{"formula": "monoclinic Tl3TmSc2Te6", "sg": "C2/m, No. 12", "xc": "r²SCAN+rVV10", "out-of-plane hole effective mass (⊥ ab) [m_0]": 0.13, "a-axis hole mass m_h,a [m_0]": 0.28, "m_h* along b [m_0]": 0.28}
{"formula": "cubic NaYRuH6", "sg": "F-43m, No. 216", "xc": "r2SCAN meta-GGA", "bandgap pressure coefficient α_P [meV/GPa]": 19.8, "calculated change in band gap per unit volumetric strain [eV]": -1.41, "calculated direct-gap volume deformation potential a_V [eV]": -1.51, "incompressibility K [GPa]": 71.3}